Computed values

PBEsol run on diffusive transport of silicon along the Al(111)/TiN(111) coincidence interface (TiN terminated by Ti), 13:12 lattice match, 16.1° rotation, strains of -1.7% and -1.7% in TiN (remark: the same calculation in r2SCAN missed its lab check; an idealized interface) finished: segregation energy relative to the most stable site in bulk Al (negative = favourable) = -0.50 eV
RPBE run on oxygen at the Σ5 [001](210) symmetrical tilt grain boundary in fcc aluminum, 1.12 at/nm² of solute (remark: the same calculation in r2SCAN missed its lab check) finished: minimum segregation energy over all sites, relative to the most stable bulk Al site (negative if bound) = -0.14 eV